DFT results

perovskite SrTiO3 with 4 La for Sr and 4 Sc for Ti in 8 formula units, one quasi-random cell, stress-free, space group P1 | r2SCAN+rVV10 (remark: not checked against measurements) | mean Sc–X distance (X = bonded atom) 2.073 angstrom | length of the shortest bond to any scandium atom 2.029 angstrom | ECoN(Sc) 5.9 | maximum displacement of scandium atoms from their ideal sites 0.05 angstrom | maximum displacement of oxygen atoms from their ideal sites 0.51 angstrom
gas-phase dissociative ionization e⁻ + triaz → (CH3)2CHNN + NiPr⁺ (rearranged) + 2 e⁻, parent molecule: the neutral radical of the 1,3-diisopropyltriazenido ligand | r2SCAN-D4//ωB97X-D3(BJ) (remark: not checked against measurements) | 0 K thermochemical threshold energy 8.14 eV
H-covered 4H-SiC(0001) with bilayer steps, apart from the reacting sites, reaction SiH2Cl* + H* → SiH2* + HCl(g) (elimination from an adsorbed fragment; the group's Cl leaves with the other site's H, and its Si atom bonds to that site) at an atom of a step's edge and a top atom bonded to it (C-SiH2Cl and Si-H), 2.62 nm² surface cell | r2SCAN+rVV10 (remark: not checked against measurements; the initial surface has a lower form) | reaction energy to the separated products 2.61 eV | ΔE_rxn (adsorbed products, before desorption) 2.39 eV
low-density a-InGaZnO4 model with ρ = 4.75 g·cm⁻³, O atom (bonded to 2 In, 1 Ga and 1 Zn; 2.52 Å from the defect) at an O vacancy holding two H (charge 0; as two H on metals; the missing O was bonded to 2 In and 1 Ga; nearest metals Ga at 1.7 Å, In at 2.0 Å, In at 2.4 Å, Ga at 3.3 Å and Zn at 3.8 Å) | DFT (r2SCAN) (remark: such values missed their lab check; a learned potential made the glass) | ¹⁷O C_Q 4.23 MHz | asymmetry parameter of the nuclear quadrupole interaction 0.17
monoclinic HfO2 [No. 14], W atom occupying a Hf lattice site (WHf), net magnetization 0 μB (q = +2), 1 μB (q = +1) | DD-r2SCAN | mass-weighted atomic displacement between the relaxed +2 and +1 charge states 1.62 amu^½ Å | maximum displacement of any atom between the q = +2 and q = +1 geometries 0.12 angstrom
Mo [No. 229], freestanding 0.18 nm thick membrane with (111) surface orientation, made, 2 monolayers | DFT (r2SCAN) (remark: not checked against measurements; magnetic here, unlike the bulk, perhaps spuriously) | energy per atom relative to the bulk crystal at 0 K 3.376 eV/atom | (E − E_bulk)/A at 0 K (A the nominal surface area) 3.14 J/m²
an interstitial O2 molecule in amorphous In-Zn oxide (In:Zn = 1:3), charge -2, as a peroxide ion, with O bonded to Zn at 2.02 Å, Zn at 2.08 Å, Zn at 2.20 Å, and O bonded to Zn at 2.02 Å, Zn at 2.03 Å | DFT (r2SCAN) (remark: a learned potential made the glass) | O–O bond length 1.483 angstrom | highest harmonic vibrational frequency of the defect atoms (host fixed) 855 1/cm | avg. Bader charge per atom of that O -0.71 e
Si(100)-(2×1) surface made up of H–Si–Si–OH dimers with all OH groups on one side of the row, band of the symmetric Si-O stretch of O bonded to two Si (mixed with the symmetric Si-C stretch of CH3 bonded to Si; motion of the slab's own bonds; one mode per cell) at the reacting site after the step O-H* + SiMe3(NMe2) → O-SiMe3* + HNMe2, cell area 1.2 nm² | DFT (PBEsol) (remark: not checked against measurements; the product may have lower forms; rough, from few k-points) | total in-plane IR intensity per cell (both components added) 11 km/mol